Calculated properties

Formula  Symmetry  Method  Remark  ΔE_mix vs. Fd-3m In2Ge2O7 and Fd-3m Al2Ge2O7 [meV/atom]
InAl3Ge4O14  R-3m  TM  doubtful: the cell and its end members may not have kept one structure  -1.541